Calculated properties

- Cs2GeCl5Br (I4mm), (100) surface, 3.7 Å film: DFT-LDA calculated minimum direct band gap 2.281 eV